Computed values

crystal; symmetry; system; method; remark; result
cleavage of the Zr–O bond by H3PO4 in water for the Zr(OH)3-OZr(OH)3 cluster model of ZrO2; -; no further explicit waters, etchant at 1 mol/L, a path on which the metal first binds the new group; LC-ωPBE-D3(BJ)/SMD//B3LYP-D4; "this method missed its lab check; in ωB97M-V/SMD it lies below a neighboring minimum, so is no barrier from that side; includes the metal's uptake of water; the metal may hold too few waters; forms with a further bridge, which can be much lower, were left out"; "Gibbs free energy of the first transition state (Zr-O bond formation) relative to the separated reactants at 25 °C -29.2 kJ/mol; ΔG‡(TS2, H transfer) measured from the separated reactants at 25 °C -35.9 kJ/mol"
splitting of surface-bound SiH2I2 into adsorbed SiH2I and one iodine adatom on the silicon-terminated (112) face of tetragonal MoSi2 precovered with 6.5 bromine atoms per square nanometer; -; 1.24 nm² cell; optB88-vdW//rev-vdW-DF2; "the same calculation in rev-vdW-DF2 missed its lab check on clean surfaces' barriers; the surface itself rearranges; the layer has a lower arrangement that the search missed; the barrier may be too high, as the path starts above the reactants' lowest state; the layer rearranges into a higher form than its reference, and a lower one may exist"; transition-state energy relative to the adsorbed reactant 2.21 eV
amorphous Si2N2O with 1.7 NH2, 3.4 OH and 3.4 NH per nm², after replacing 3.4 OH per nm² by Br; -; 1.18 nm² cell; RPBE//r2SCAN+rVV10; "one patch of a glass that a learned potential made; the starting surface has a lower form"; vacuum potential energy step change from the unmodified surface, relative to the deep-slab potential 0.24 eV
(0001) face of β-Si3N4 bearing 6.0 NH2 and 6.0 NH per 100 Å²; -; "reaction N-Al(NH2)(OiPr)* + NH3 → N-Al(NH2)2* + iPrOH (co-reactant's ligand exchange; following N-H* + AlMe2(OiPr) → N-AlMe(OiPr)* + CH4 and then N-AlMe(OiPr)* + NH3 → N-Al(NH2)(OiPr)* + CH4; the grafted Al is bonded to one N and two NH2 of the surface), 1.50 nm² cell"; rev-vdW-DF2//r2SCAN+rVV10; not checked against measurements; "final-state energy with the by-product desorbed, referenced to the isolated reactants 0.96 eV; final-state energy with the by-product desorbed, referenced to the isolated reactants (best site found) 0.77 eV; energy of the adsorbed products relative to the separated reactants, prior to desorption 0.20 eV; desorption energy E_des of the gaseous product 0.76 eV"
F-43m BP with [Si_B] = 1.3×10²¹ cm⁻³ (3.12% of B sites); -; periodic array of neutral dopants, at the undoped r2SCAN lattice, no spin-orbit coupling; TASK on r2SCAN geometries; not checked against measurements; calculated forbidden energy gap of the dopant-free host 1.479 eV
sphalerite (zinc sulfide); -; substitutional palladium impurity at the zinc site (Pd(Zn)), in the growth that favours it most, with chemical potentials relative to the elements of -0.14 eV for Pd and -1.17 eV for Zn; r2SCAN with HSE06 band edges; not checked against measurements; "formation energy at the VBM for charge state +1 1.03 eV; formation energy at the VBM for charge state 0 1.75 eV; formation energy at the VBM for charge state -1 3.56 eV; formation energy at the VBM for charge state -2 6.54 eV; formation energy with the Fermi level at midgap 1.75 eV"
bare Pd(111); -; "surface Pd atom (bonded to 9 Pd, and to N and 3 Si of the adsorbate; 0.1 Å below the adsorbate-free surface's top heavy atom) beside reacted trisilylamine (split into H6NSi3 (on Pd) and 3 × H (on Pd)), coverage 0.95 per nm²"; RPBE ΔSCF on r2SCAN+rVV10 geometries; "its lab check passed, but had no case like this; other products may be lower"; "binding energy of the Pd 3d5/2 photoemission line (zero at the Fermi level, calibrated using one measured line) 335.48 eV; Pd 3d5/2 core-level shift with respect to the substrate line 0.40 eV"
bixbyite indium oxide; -; substitutional technetium impurity at the indium site (Tc(In)), charge +1, spin 3/2, on the In site with 6 O at a mean 2.18 Å, about S6 symmetry, nucleus: O with 4 In at 2.15 to 2.20 Å, 4.51 Å from the atom with the most spin, mean of 6 alike; r2SCAN on HSE06 geometries; in a test radical the isotropic part was over 25% off the all-electron value; "¹⁷O isotropic hyperfine coupling constant -0.43 MHz; electron–nuclear dipolar coupling constant T for ¹⁷O (A∥ = A_iso + 2T) -0.13 MHz"
amorphous In-Zn oxide (In:Zn = 2:1); -; O atom (bonded to 3 In at 2.05 to 2.12 Å), defect-free, quenched sample 3; r2SCAN; "such values missed their lab check; a learned potential made the glass"; "¹⁷O NMR quadrupolar coupling parameter C_Q 3.89 MHz; EFG tensor asymmetry 0.85"
an O vacancy with added H near the interface of amorphous La2O3 on amorphous SiO2; -; 1.8 Å into the amorphous La2O3 from interface 1; r2SCAN; "one site in one model; a metastable level in HSE06; the glass itself may hold the carrier; the passivant doesn't stay bonded at the defect; a nearby site is lower; a lower state of another sort isn't counted; includes a wider rearrangement of the stack; an unsure charge correction; the same calculation in HSE06 missed its lab check"; (+3/+2) charge transition level above the a-La2O3 VBM 3.51 eV
near-interface Ga vacancy in a pseudomorphic Al0.5Ga0.5N/GaN(0001) heterostructure; -; 1.6 Å into the GaN from interface 2, the N face, (000-1), of GaN against Al0.5Ga0.5N, at a site bonded to 4 N; r2SCAN; "one site in one model; the same calculation in HSE06 missed its lab check"; "thermodynamic charge-state transition energy (0/-1) from the valence band top of GaN 0.90 eV; thermodynamic charge-state transition energy (-1/-2) from the valence band top of GaN 1.30 eV; thermodynamic charge-state transition energy (-2/-3) from the valence band top of GaN 1.75 eV"
surface-hydroxylated m-HfO2(001) (7.6 OH_br/nm²); -; "F atom (bonded to Hf of the surface; accepting an H bond from O) of reacted F2 (split into 2 × F (on Hf)), coverage 0.95 per nm²"; HSE06 ΔSCF on r2SCAN+rVV10 geometries; "not checked against measurements; other products may be lower"; ΔBE(F 1s) vs. F bonded to F in F2(g) -7.50 eV
CF3COOH adsorbate on a bare m-ZrO2(-111) slab; -; coverage 0.75 per nm², reacted: split into C2O2F3 (on Zr) and H (on O), 1 O-H bond opened; ωB97M-V//r2SCAN+rVV10; "not checked against measurements; other products may be lower"; E_ads for reactive adsorption from the gas phase (negative if exothermic) -3.06 eV
SiF3* on Si-terminated RhSi(011) (MnP prototype, b < a < c) at a preadsorbed Si coverage of 15.2 nm⁻²; -; 1.58 nm² cell; RPBE//rev-vdW-DF2; the same calculation in rev-vdW-DF2 missed its lab check on clean surfaces; "ΔE_form with HF, SiH4 and H2 gases as the energy reference -3.85 eV; change in adsorption energy relative to the clean surface (positive = weaker binding) -0.04 eV"
hexagonal gallium nitride; -; substitutional lead impurity at the gallium site (Pb(Ga)), charge -1, no free-carrier scattering, 1e20 defects/cm³, averaged over directions; PBEsol (partly with r2SCAN force constants) + T-matrix and Boltzmann transport; "the same calculation in r2SCAN missed its lab check on dopants that give free carriers; the defect's scattering is probably a little low"; "phonon heat conductivity at a temperature of 200 K 93.9 W m⁻¹ K⁻¹; phonon heat conductivity at a temperature of 400 K 60.2 W m⁻¹ K⁻¹; phonon heat conductivity at a temperature of 600 K 46.1 W m⁻¹ K⁻¹"
CH3N(CH)CH* on Pt(111); -; -; rev-vdW-DF2; -; "net charge of the adsorbed species by Bader analysis 0.17 e; work function change upon adsorption at one adsorbate per 1.29 nm² -1.31 eV; largest harmonic frequency of the adsorbed species 3061 1/cm"
Ru-segregated Rh(111)/Ti(0001) coincidence interface; -; most stable site, one solute atom per 1.00 nm², matched at 16:13 surface cells, rotated by 13.9°, Ti strained by 1.6% and 1.6%; r2SCAN; "an idealized interface, with no sites tried inside the Ti; a lower structure may exist"; "minimum Ru-Rh distance from the solute 2.64 Å; Bader partial charge of the Ru impurity atom 0.21 e; local magnetic moment of the Ru solute from Hirshfeld analysis 0.00 Bohr magnetons; V_Vor(Ru solute) 13.8 Å³"
reaction Ru(Me-amd)2(CO)2* + O* → Ru(Me-amd)(CO)2* + CH3NC(CH3)(O)NCH3* on Ru(10-15) precovered with 5.9 O per nm²; -; 1.69 nm² cell, Me-amd: N,N'-dimethylacetamidinate; harmonic transition-state theory on RPBE//rev-vdW-DF2; "the layer rearranges into a higher form than its reference, and a lower one may exist; the search may have missed a lower arrangement of the layer; the path's real top is probably higher; only an estimate, as no saddle converged; may be too fast, as any rise to the separated fragments isn't counted"; "log10 of the forward rate coefficient in s⁻¹ per surface site at 200 °C, for unit coverages of the reactants -2.6; log10 of the forward rate coefficient in s⁻¹ per surface site at 300 °C, for unit coverages of the reactants -0.2; log10 of the forward rate coefficient in s⁻¹ per surface site at 400 °C, for unit coverages of the reactants 1.6"
Ga2O3 in the amorphous state; -; one N2 molecule, at one cell's bottleneck, in a ring of 6 Ga and 6 O atoms, centred 1.78 Å from the nearest atom of the undisturbed glass, closest contact N to O 2.30 Å, at the transition state; r2SCAN+rVV10; "a learned potential made the glass; bonds of the glass change; for the intact gas, which may also react with the glass; one of the path's saddles is unconfirmed, so the barrier may be too low; a lower path may be missing"; "highest harmonic frequency of the guest (host atoms fixed) 2380 1/cm; 2nd highest harmonic vibrational wavenumber of the guest in the rigid glass 380 1/cm; 3rd highest harmonic frequency from the guest-only partial Hessian 320 1/cm; 4th highest harmonic frequency of the guest (host atoms fixed) 240 1/cm; 5th highest harmonic frequency of the guest (host atoms fixed) 190 1/cm"
antiparallel bilayer of CdI2-type ZnBr2 on ZrSe2 midway between AbC AcB and AbC BaC stacking; -; sites lettered from the bottom, anions in capitals, strained to a common lattice; r2SCAN+rVV10; not checked against measurements; "energy measured from that of the AbC AcB stacking sequence 16.95 meV per unit cell; d_int (distance between the layers' facing atomic planes) 3.324 Å; electrostatic potential jump from the vacuum below to the vacuum above 93.8 mV"
SiO2 film on (1-100)-oriented 4H-SiC; -; "Si atom (bonded to 3 C at 1.87 to 1.93 Å and 1 Si at 2.51 Å; 1.9 Å from the defect's centre; 5.4 Å into the 4H-SiC from the interface) at a C vacancy (charge -2; 5.6 Å into the 4H-SiC from the interface) in a stack"; r2SCAN ΔSCF on HSE06 geometries; "atoms' shifts narrowly missed their lab check; one small model of the interface; the frozen core made Si's shifts 12% too large in test molecules"; Si 2p XPS chemical shift from the mean binding energy in the defect-free 4H-SiC interior -1.92 eV
Pca2₁ HfO2 with Al on 12.5% and W on 6.25% of the cation sites; -; stress-free, one quasi-random Hf26Al4W2O64 cell, single domain, axis 1 the long one and 3 along the polarization as counted from fluorite; LDA; not checked against measurements; "elastic stiffness constant C44 80 GPa; elastic stiffness constant C55 71 GPa; elastic stiffness constant C66 117 GPa"
In-Ga-Zn oxide (amorphous, 4:1:1 metal atomic ratio); -; "In atom (neighbours O at 2.12, 2.13, 2.15, 2.16 and 2.19 Å; H at 1.94 Å; nearest metal In at 2.98 Å; 1.94 Å from the defect) at an O vacancy holding one H (charge +1; as H on metal; the missing O was bonded to 4 In; nearest metals In at 2.1 Å, In at 2.3 Å, In at 2.5 Å, In at 2.6 Å and Ga at 3.3 Å)"; LAK on r2SCAN geometries; "such values missed their lab check, which had only other elements; a learned potential made the glass"; "C_Q (e²qQ/h) of ¹¹⁵In -107 MHz; EFG tensor asymmetry 0.75"
rock-salt lead selenide; Fm-3m, #225; titanium interstitial defect (Ti(i)); r2SCAN+rVV10; -; "shortest Ti–Se separation, defect charge +3 2.52 Å; shortest Ti–Se separation, defect charge +2 2.46 Å"
gas-phase intermediate on the protolysis route from MoO(NH2)2Cl2 + NH3 to MoO(NH2)3Cl + HCl; -; singlet, whose only reacting bonds are the old H-N and the new Mo-N; ωB97X-D3(BJ); -; "molar entropy at 298 K and 1 bar referenced to the isolated reactants -147.5 J/(mol K); total Hirshfeld charge of the reactant 1 fragment -0.13 e"
hexagonal TaN (tantalum nitride); P-6m2, #187; vacancy-mediated migration of osmium, on Ta's site, paired with a vacancy of Ta, rich limits set by the pure elements or spontaneous vacancies, ignoring other compounds; PBEsol on r2SCAN geometries; "the same calculation in r2SCAN missed its lab check; diffusion in real samples may be far faster"; "Ea for diffusion, equilibrium cv, Ta-rich 6.34 eV; Ea for diffusion, equilibrium cv, N-rich 3.68 eV"
β-silicon carbide; -; boron-hydrogen pair (B(C)–H(i)), 3C polytype, charge 0, C2v symmetry, local vibrational mode: the 3rd highest of 3, in a phonon gap; r2SCAN; its lab check passed, but had no case like this; "vibrational frequency in the harmonic approximation 722 1/cm; harmonic vibrational frequency of the deuterated defect (H → D) 702 1/cm"
gaseous V(OH)4; -; name: tetrahydroxovanadium; binary-encounter-Bethe (BEB) theory on Hartree-Fock orbitals with an ωB97M-V threshold; "not checked against measurements; its ionization threshold is unsure"; "electron-impact TICS at 10 eV 0.0520 Å²; electron-impact TICS at 12 eV 0.147 Å²"
Ta2O5 in the amorphous state; -; one triplet O2 molecule; r2SCAN on r2SCAN+rVV10 geometries; "not checked against measurements; a learned potential made the glass; the search can miss sites where the gas takes an electron or reacts"; dissolution energy at the most favourable site (referenced to the free gas, negative for binding, 5-cell median) 0.28 eV
Mn-doped 3C-SiC (F-43m) with 3.12% of the Si sites substituted (1.5×10²¹ cm⁻³); -; periodic array of neutral dopants, at the undoped r2SCAN lattice, no spin-orbit coupling; TASK on r2SCAN geometries; not checked against measurements; "change in VBM energy due to doping, with the host atom cores as reference -0.155 eV; unfolded spectral weight of the valence band maximum 80 %; VBM weight on Mn 3.2 %; exchange splitting of the valence band maximum (minority minus majority spin) 0.082 eV"
homogeneous gas reaction in which Sn(C2H5)2(CH3)2 and Zn(C2H5)2 swap ligands to yield Sn(C2H5)3(CH3) and Zn(C2H5)(CH3); -; -; transition-state theory with Eckart tunneling on r2SCAN-D4//ωB97X-D3(BJ); not checked against measurements; "decadic logarithm of the reaction rate constant in cm³ per molecule per second at 100 °C in the high-pressure limit -33.2; decadic logarithm of the reaction rate constant in cm³ per molecule per second at 200 °C in the high-pressure limit -29.8; decadic logarithm of the reaction rate constant in cm³ per molecule per second at 300 °C in the high-pressure limit -27.4; decadic logarithm of the reaction rate constant in cm³ per molecule per second at 400 °C in the high-pressure limit -25.8"
orthorhombic IrSi (iridium monosilicide); Pnma, #62; substitutional niobium impurity at the silicon site (Nb(Si)); r2SCAN; -; "Nb Bader charge 1.62 e; Nb magnetic moment 0 Bohr magnetons; relaxation volume 7.8 Å³; closest Nb-Ir contact 2.49 Å; closest Nb-Si contact 2.85 Å"